First-principles data

monoclinic F$_{7}$Li$_{4}$OV$_{2}$ (Cm) / r2SCAN+U / nearest-neighbour V–O distance 1.88 Å / nearest-neighbour Li–O distance 1.89 Å / nearest-neighbour Li–F distance 1.91 Å
PtV2Te6 (C2/m) / r2SCAN+rVV10 / nearest-neighbour Pt–Te distance 2.60 Å / nearest-neighbour V–Te distance 2.72 Å
rhombohedral Bi$_{6}$NbO$_{12}$ (R$\bar{3}$) / DFT (r2SCAN) / nearest-neighbour Nb–O distance 2.00 Å / nearest-neighbour Bi–O distance 2.18 Å
tetragonal ordered Ba$_{0.5}$Sr$_{0.5}$F$_{2}$ (P4/mmm) / DFT (r2SCAN) / nearest-neighbour Sr–F distance 2.54 Å / nearest-neighbour Ba–F distance 2.65 Å
ZrFe5 (P6/mmm) / DFT (r2SCAN) / closest Fe–Fe contact distance 2.44 Å / nearest-neighbour Zr–Fe distance 2.84 Å
rhombohedral Mg$_{2}$Sc$_{3}$ (R$\bar{3}$m) / DFT (r2SCAN) / closest Sc–Sc contact distance 3.20 Å / nearest-neighbour Sc–Mg distance 3.23 Å
tetragonal ordered CaNi$_{2}$As$_{0.5}$P$_{1.5}$ (P$\bar{4}$m2) / DFT (r2SCAN) / nearest-neighbour Ni–P distance 2.27 Å / nearest-neighbour Ni–As distance 2.32 Å / nearest-neighbour Ca–P distance 3.02 Å
Ca2SnVO6 (P21/c) / r2SCAN+U / nearest-neighbour V–O distance 1.89 Å / nearest-neighbour Sn–O distance 2.04 Å / nearest-neighbour Ca–O distance 2.31 Å
BaLaFeNbO6 (I-4) / r2SCAN+U / nearest-neighbour Nb–O distance 1.99 Å / nearest-neighbour Fe–O distance 2.05 Å / nearest-neighbour La–O distance 2.45 Å / nearest-neighbour Ba–O distance 2.73 Å
orthorhombic AgITe$_{3}$ (Pmna) / r2SCAN+rVV10 / closest Te–Te contact distance 2.75 Å / nearest-neighbour Ag–Te distance 2.79 Å / nearest-neighbour Ag–I distance 2.90 Å
orthorhombic Ir$_{4}$Si$_{4}$Sr$_{3}$ (Immm) / DFT (r2SCAN) / nearest-neighbour Ir–Si distance 2.37 Å / nearest-neighbour Sr–Ir distance 3.17 Å / nearest-neighbour Sr–Si distance 3.21 Å
triclinic C$_{30}$H$_{16}$CuN$_{6}$O$_{2}$ (P$\bar{1}$) / r2SCAN+rVV10 / nearest-neighbour C–H distance 1.08 Å / nearest-neighbour C–N distance 1.16 Å / nearest-neighbour C–O distance 1.30 Å / closest C–C contact distance 1.36 Å / nearest-neighbour Cu–N distance 1.93 Å
rhombohedral CdCl$_{6}$Na$_{2}$Sn (R3) / r2SCAN+rVV10 / nearest-neighbour Cd–Cl distance 2.60 Å / nearest-neighbour Na–Cl distance 2.72 Å / nearest-neighbour Sn–Cl distance 2.77 Å
rhombohedral HRhS$_{2}$ (R3m) / r2SCAN+rVV10 / nearest-neighbour H–S distance 1.40 Å / nearest-neighbour Rh–S distance 2.34 Å
monoclinic Cl$_{9}$NW$_{2}$ (P2$_{1}$/c) / r2SCAN+rVV10 / nearest-neighbour W–N distance 1.73 Å / nearest-neighbour W–Cl distance 2.27 Å
AgMgTe2 (Amm2) / r2SCAN+rVV10 / nearest-neighbour Mg–Te distance 2.84 Å / nearest-neighbour Ag–Te distance 2.87 Å
hexagonal RuSnY (P$\bar{6}$2m) / DFT (r2SCAN) / nearest-neighbour Ru–Sn distance 2.75 Å / nearest-neighbour Y–Ru distance 2.99 Å
hexagonal C$_{2}$SnTi$_{4}$Zn (P$\bar{6}$m2) / DFT (r2SCAN) / nearest-neighbour Ti–C distance 2.12 Å / nearest-neighbour Ti–Zn distance 2.86 Å / nearest-neighbour Ti–Sn distance 2.95 Å
tetragonal Ag$_{5}$Ba$_{2}$Ge$_{3}$ (P$\bar{4}$m2) / DFT (r2SCAN) / nearest-neighbour Ag–Ge distance 2.60 Å / closest Ge–Ge contact distance 2.71 Å / closest Ag–Ag contact distance 2.77 Å / nearest-neighbour Ba–Ag distance 3.50 Å
Ba3Sc2UO9 (P-3m1) / DFT (r2SCAN) / nearest-neighbour Sc–O distance 2.04 Å / nearest-neighbour U–O distance 2.08 Å / nearest-neighbour Ba–O distance 2.87 Å
monoclinic CsInK$_{2}$O$_{3}$ (C2/m) / DFT (r2SCAN) / nearest-neighbour In–O distance 2.04 Å / nearest-neighbour K–O distance 2.56 Å / nearest-neighbour Cs–O distance 2.89 Å
monoclinic Pd$_{5}$Sb (C2/m) / DFT (r2SCAN) / nearest-neighbour Pd–Sb distance 2.60 Å
tetragonal Ir$_{4}$Sc$_{5}$Zr (P4/mmm) / DFT (r2SCAN) / nearest-neighbour Sc–Ir distance 2.77 Å / closest Zr–Zr contact distance 3.20 Å
monoclinic AsClO$_{2}$V (P2$_{1}$/m) / r2SCAN+U / nearest-neighbour As–O distance 1.83 Å / nearest-neighbour V–O distance 2.16 Å / nearest-neighbour V–Cl distance 2.54 Å